Computed values

According to DFT-HSE06, the Y–N complex (YAl–NO) in alpha-aluminum(III) oxide (charge 0, spin 1/2, about C1 symmetry, nucleus: N with 3 Al at 1.88 to 1.99 Å and 1 Y at 2.31 Å, part of the defect and with the most spin) has a ¹⁴N isotropic hyperfine coupling constant of 21.5 MHz, a ¹⁴N dipolar HFCC A_dip (A∥ = A_iso + 2A_dip) of 38.7 MHz, a ¹⁴N NQCC of 6.09 MHz, an asymmetry parameter of the electric-field-gradient (EFG) tensor of 0.17, an integrated spin magnetization in the atom's Voronoi volume of 0.839 electrons and a s-projected spin magnetization within the atom's PAW sphere of 0.018 electrons. At the r2SCAN ΔSCF on r2SCAN+rVV10 geometries level, a surface Ti atom (bonded to 8 Si, and to F of the adsorbate; 0.2 Å above the adsorbate-free surface's top heavy atom; one of 2 alike) beside reacted SF4 (split into S (on Si and Ti), 3 × F (on Ti) and F (on Si and Ti)) on bare C54-TiSi2(001) (coverage 0.64 per nm²) (remark: its lab check passed, but had no case like this; the thin slab distorts; the surface is metastable, as it has a lower form; its calibration, in a metal, may not carry over; other products may be lower) shows a Ti 2p3/2 core-level binding energy (CLBE, Fermi-level reference, aligned to one measured peak) of 454.49 eV. At the r2SCAN ΔSCF on r2SCAN+rVV10 geometries level, a Cl atom (bonded to Si; accepting an H bond from O) of intact adsorbed SiMeCl3 on hydroxylated (-111) surface of monoclinic HfO2 with 2.3 terminal and 2.3 bridging OH groups per nm² (adsorbed at an areal density of 0.76/nm²) (remark: not checked against measurements; at best metastable, as a reacted form is lower) shows a core-level Cl 2p3/2 binding-energy shift (relative to Cl bonded to Si in gaseous SiMeCl3) of -2.23 eV, an initial-state part of the Cl 2p3/2 shift (relative to Cl bonded to Si in gaseous SiMeCl3) of -0.96 eV and a final-state (screening) part of the Cl 2p3/2 shift (relative to Cl bonded to Si in gaseous SiMeCl3) of -1.27 eV. According to HSE06-D3(BJ)//r2SCAN+rVV10, the reaction O-GaEt2* + H2O2 → O-GaEt(OEt)* + H2O (oxidant's insertion; following O-H* + GaEt3 → O-GaEt2* + C2H6; the grafted Ga is bonded to one O and one OH of the surface) on α-cristobalite SiO2(101) surface with 4.9 single silanol groups/nm² (1.63 nm² supercell) (remark: not checked against measurements; a higher saddle may lie on the way; the saddle covers only a later part of the step; the saddle covers only part of the step) has an E(TS) − E(adsorbed products) of 0.13 eV. According to DFT-r2SCAN, Sn migration by the interstitial mechanism in IrSi (space group Pnma) (axes b < a < c) has a net Bader charge of the Sn atom in the transition state of 0.88 e, a magnetic moment of Sn at the transition state of 0 μ_B, a relaxation volume at the saddle point of 24.9 Å^3, a closest Sn-Ir contact in the saddle-point configuration of 2.49 angstrom and a closest Sn-Si contact in the saddle-point configuration of 2.61 angstrom. At the transition-state theory on RPBE with r2SCAN+rVV10's prefactor level, a single Mg adatom at a close-packed step of Ir(100) (remark: the same calculation in r2SCAN+rVV10 missed its lab check on barriers) shows a rate constant k(25 °C) per path for descent of the step by hopping of 0.0037 s⁻¹, a rate constant k(100 °C) per path for descent of the step by hopping of 4.2 s⁻¹, a rate constant k(250 °C) per path for descent of the step by hopping of 13000 s⁻¹ and a rate constant k(400 °C) per path for descent of the step by hopping of 1.1e+06 s⁻¹. At the PBEsol on r2SCAN+rVV10 geometries level, BaTiO3 in the perovskite structure with 1 La and 1 Al substituting for Ba and Ti, respectively, per 8 f.u. (unstressed R3m structure, one quasi-random configuration, a ≤ b ≤ c in pseudocubic notation) (remark: not checked against measurements) shows a mean Born dynamical charge of oxygen in the a direction of -3.04 e, a bb component of the Born effective charge tensor averaged over O sites of -3.04 e and an average c-axis Born charge of oxygen of -3.04 e. According to r2SCAN with HSE06 band edges, W on La's site in cubic La2O3 (space group Ia-3) (on the 24d site with 6 O neighbours at a mean 2.45 Å) (remark: such peaks were too low in GaN) has a peak emission energy Eem for hole capture at charge +2 (if radiative) of 2.15 eV. At the r2SCAN+rVV10//rev-vdW-DF2 level, CNH(ads) on RuAl(110) with Al/Ru termination (remark: the same calculation in rev-vdW-DF2 missed its lab check; the slab's lower magnetic state isn't used) shows a formation energy taking CH4(g), NH3(g) and H2(g) as reference states of 1.41 eV. According to HSE06 on r2SCAN+rVV10 geometries, polar orthorhombic (Pca21) Hf0.5Zr0.5O2 with Zn on 3.12% of the cation sites and compensating vacancies on 1.56% of the O sites ((001) film at +2% biaxial strain, one quasi-random Zr16Hf15ZnO63 cell, lowest unconstrained path found for polarization reversal in 32 formula units) (remark: not checked against measurements; the path passes a structure below both polar states; its saddle is one of uniform reversal) has a switching barrier Eb of 9.8 meV per formula unit. According to r2SCAN+rVV10, the band of the bend of GeH bonded to three Ge (2 modes per cell) at the reacting site after the step AsH3(g) → AsH2* + H* (at the two atoms of one dimer (bare Ge and bare Ge)) on clean Si(001)-2×1, with its top two layers of Ge (cell area 2.4 nm²) (remark: the product may have lower forms) has an ω_harm (intensity-weighted mean) of 558 1/cm and an ω_harm (D in place of H) of 398 1/cm. At the DFT-r2SCAN level, the 24 Ga atoms in amorphous InGaZnO4 (cooled at 3 K/ps) (defect-free, quenched sample 6) (remark: not checked against measurements; a learned potential made the glass) shows an average initial-state Ga 1s binding energy shift of the 18 atoms coordinated by 4 O, relative to the average over all Ga atoms of 0.04 eV and an average initial-state Ga 1s binding energy shift of the 5 atoms coordinated by 5 O, relative to the average over all Ga atoms of -0.16 eV. At the DFT-r2SCAN level, an O atom (bonded to 2 In, 1 Ga and 1 Zn; 3.25 Å from the defect) at an O vacancy holding one H (charge +1; as H on metal; the missing O was bonded to 2 In and 2 Zn; nearest metals Zn at 1.7 Å, Zn at 1.8 Å, In at 2.5 Å, In at 2.7 Å and Zn at 3.6 Å) in non-crystalline In–Ga–Zn oxide with [In]:[Ga]:[Zn] = 3:1:1 (remark: not checked against measurements; a learned potential made the glass; without the cell's charged background, about 0.2 eV higher per unit of positive charge; with the core hole its sign may differ) shows a ΔEB(O 1s, initial state) with respect to the pristine-film O average of 0.67 eV and an O 1s binding energy shift without final-state effects, relative to the same atom in the absence of the defect of 0.14 eV. According to r2SCAN + Kubo-Greenwood on PBEsol geometries, antimony atoms randomly occupying silicon lattice sites in CoSi2 (cobalt disilicide) (space group Fm-3m, #225) (18% of Si sites, equivalent to 12.1 per 100 total lattice sites, no thermal vibrations, isotropic average) has a ρ_res of 16.7 μΩ cm and a ratio of residual resistivity ρ0 to defect content of 1.4 μΩ cm per % of sites. At the DFT-HSE06 level, a Ga dangling bond with three N back-bonds plus an added Cl atom near the interface between SiO2 and the polar faces of GaN (at a depth of 0.6 Å in GaN, measured from interface 1 between its Ga face (0001) and SiO2) (remark: one site in one model; the passivant doesn't stay bonded at the defect; the defect moves or rebonds away from this site) shows a net spin polarization N↑ − N↓ in charge state 0 of 0.00 μ_B, a shortest bond length of the Cl atom, to Ga, charge state 0 of 2.262 angstrom and an IAO charge on the chlorine atom (q = 0) of -0.15 e. According to rev-vdW-DF2, N absorbed interstitially just under the (110) surface of W (adsorbate density 10.5 N nm⁻² (6/cell), lowest-energy position of the weakest-bound atom for depths from 2.15 to 4.3 Å, remaining adsorbates on the surface) (remark: this method missed its lab check on pure metals) has an energy relative to adsorbed N of 1.33 eV. At the ωB97M-V//ωB97X-D3(BJ) level, the gas-phase dissociative ionization e⁻ + ZrH(vinyl)3 → ZrH(vinyl)2 + C2H3⁺ + 2 e⁻ (remark: not checked against measurements) shows a thermochemical threshold at 0 K of 11.90 eV. According to r2SCAN+rVV10, the band of the scissor of NH2 bonded to Si (the higher in wavenumber of 2 such; one mode per cell) at the reacting site before the step N-HfCl(NH2)2* + NH3 → N-Hf(NH2)3* + HCl (earlier: HfCl4 binds at N-H and loses Cl as HCl, then NH3 replaces the grafted group's Cl with NH2, releasing HCl (twice)) on β-Si3N4(0001) functionalized with NH2 at 6.0/nm² and NH at 6.0/nm² (cell area 1.5 nm²) (remark: not checked against measurements) has a surface-normal component of the infrared intensity per cell of 23 km/mol. According to B3LYP-D4/C-PCM with no outer waters, [Cd(H3SiO4)2(H2O)4] in aqueous solution (octahedral, singlet, ligand bound by 2 O, protonated at O ×6; ligand, in any protonation state: silicate) has a highest harmonic frequency of 3829 1/cm. At the r2SCAN + transition-state theory with a kT/h prefactor level, an In dangling bond (back-bonded to two As and one O) near the Al2O3/In-terminated InAs(001) interface (0.7 Å into the InAs from interface 2, the lower cation-terminated (001) face of InAs against Al2O3, total charge 0, reaction: In• + NH3 → In-NH2 + H) (remark: one path at one site in one model; the released atom ends up bonded, not free; more than one step, with one saddle converged; a carrier stays in the bands, so the reacting atoms have another charge; not checked against measurements) shows a log10 of the ZPE-corrected forward rate constant in s⁻¹ at 125 °C of -12.6, a log10 of the ZPE-corrected forward rate constant in s⁻¹ at 400 °C of -1.9, a log10 of the reverse-reaction rate per second with zero-point vibrational energy correction, 125 °C of 0.2 and a log10 of the reverse-reaction rate per second with zero-point vibrational energy correction, 400 °C of 5.7. According to r2SCAN+rVV10, the reaction Zr(PEt3)* + 4 F* → Zr vacancy + ZrF4(PEt3)(g) at a top Zr atom (originally bonded to 6 F; already out on the surface, 6.4 Å from its lattice site) on fluorinated m-ZrO2(-111) with 18.0 F/nm² (reconstructed surface, 1.33 nm² cell) (remark: not checked against measurements; a state may be metastable; the surface has many rebuilt forms, and lower ones may exist; the surface is metastable, as it has a lower form) has a desorption energy of the volatile etch product of 3.50 eV. At the rev-vdW-DF2 level, the surface reaction NH* + O* → OH* + N* on the Al-terminated Ni2Al3(10-11) surface (remark: a much lower path may exist) shows a N-H bond length in the transition state (breaking bond) of 1.31 angstrom, a transition-state H–O distance for the bond being formed of 1.22 angstrom, a magnitude of the imaginary frequency at the transition state in the rigid-slab approximation of 1291 1/cm, a net Bader charge on the adsorbate in the activated complex of -3.23 e and a ZPE correction to Ea,fwd of -0.10 eV. According to binary-encounter-Bethe (BEB) theory on G0W0 levels//ωB97X-D3(BJ), gaseous GaMe(dmae) (name: (2-dimethylaminoethoxo)(methyl)gallium) (remark: not checked against measurements) has an incident electron energy at maximum ionization cross section of 76 eV. At the harmonic transition-state theory on r2SCAN+rVV10//rev-vdW-DF2 level, the reaction Rh(C2H4)2(acac)* → Rh(CH3C(O)CHC(CH2)O)(C2H4)2* + H* on Rh(211) precovered with 5.6 Al per nm² (1.78 nm² cell, acac: acetylacetonate) (remark: the same calculation in rev-vdW-DF2 missed its lab check on clean surfaces' barriers; the slab's lower magnetic state isn't used; may be too fast, as any rise to the separated fragments isn't counted) shows a log10 of the reaction probability per incident gas molecule at 300 °C of 0.0. At the DFT (LDA) level, tantalum and nitrogen co-doped monoclinic Hf0.5Zr0.5O2 (P21/c) with cation-site and anion-site dopant fractions of 12.5% and 6.25% respectively (relaxed lattice parameters and positions (zero stress), one Hf14Zr14Ta4O60N4 SQS, no configurational averaging) (remark: not checked against measurements) shows a mean electronic dielectric constant of 5.52. At the harmonic transition-state theory on RPBE//rev-vdW-DF2 level, the bond-breaking step NH3* → NH2* + hydrogen adatom on ruthenium (0001) with a preadsorbed C2H5 density of 3.9 nm⁻² (surface cell area 1.02 nm²) shows a log10(kf/s⁻¹) at 200 °C of 2.0, a log10(kf/s⁻¹) at 300 °C of 4.0, a log10(kf/s⁻¹) at 400 °C of 5.3, a log₁₀(k_−1/s⁻¹), reverse step, per site with θ = 1 for each reacting adsorbate, T = 300 °C of 0.8 and a log10 of the reactive uptake coefficient at 300 °C, excluding site blocking by the layer of -11.9. According to r2SCAN+rVV10, polar orthorhombic (Pca21) ZrO2 with N on 3.12% of the anion sites and compensating vacancies on 1.56% of the O sites (in its most stable orientation for a coherent match to the (111) plane of the polar polymorph under -2% biaxial strain, Zr32O61N2 supercell) has a cell volume normalized per cation site of 33.33 Å^3 and a (σxx + σyy)/2 with z along the plane normal, tensile positive of -7.6 GPa. At the ωB97M-V/SMD//B3LYP-D4 with no outer waters level, [Hg(CH2N5)2(H2O)2] in aqueous solution (distorted seesaw, singlet, ligand bound by 2 ring N; ligand, in any protonation state: 5-aminotetrazolate) shows a lowest Wiberg bond order from Hg to the ligand's ring N of 0.40 and a highest Wiberg bond order from Hg to the ligand's ring N of 0.41. According to rev-vdW-DF2, an ordered monolayer of the phosphonic acid C18H39O3P (R-PO(OH)2 → RPO3H* + ½ H2, R = octadecyl) on unmodified TiN (100) surface (coverage 3.74 molecules nm⁻², 1 per surface cell) (remark: this kind of calculation missed its lab check; such tilts were far too large) has an off-normal tilt of the molecular chains of 47 deg. According to r2SCAN on HSE06 geometries, Zr on Al's site next to Zr on Al's site in wurtzite AlN (space group P63mc) (charge -1, spin 1/2, about Cs symmetry, nucleus: Zr with 5 N at 2.10 to 2.79 Å, part of the defect, 2.79 Å from the atom with the most spin) (remark: hardly checked against measurements for such a metal; the orbital term is left out, and may be large; the isotropic part lacks core polarization; in a test radical the isotropic part was over 25% off the all-electron value) has an axial hyperfine parameter b of ⁹¹Zr (defined by A∥ = a + 2b) of -13.5 MHz. At the PBEsol ΔSCF on HSE06 geometries level, a Hf atom (bonded to 6 O at 2.02 to 2.35 Å; bonded to the added O; 0.5 Å into the amorphous HfO2 from the interface) at interstitial O (charge 0; 0.5 Å into the amorphous HfO2 from the interface) in a stack of amorphous HfO2 on amorphous InGaZnO4 (remark: atoms' shifts narrowly missed their lab check; one small model of the interface; the frozen core made Hf's shifts 21% too large in test molecules) shows a Hf 4f core-level shift relative to the same atom in the defect-free structure of -0.12 eV, an initial-state component of the Hf 4f CLS vs. the same atom in the defect-free cell of -0.11 eV and a final-state component of the Hf 4f CLS vs. the same atom in the defect-free cell of -0.01 eV. At the harmonic transition-state theory on r2SCAN+rVV10//rev-vdW-DF2 level, the reaction AlH3(N(CH3)3)* → AlH2(N(CH3)3)* + H* on Al/Co-terminated CoAl(110) precovered with 6.6 Cl per nm² (surface cell area 0.91 nm²) (remark: the same calculation in rev-vdW-DF2 missed its lab check on clean surfaces' barriers; the energy of spin polarization is rev-vdW-DF2's; the layer rearranges into a higher form than its reference, and a lower one may exist; the slab's lower magnetic state isn't used; may be too fast, as any rise to the separated fragments isn't counted) shows a log10 of the reactive uptake coefficient at 300 °C, excluding site blocking by the layer of 0.0.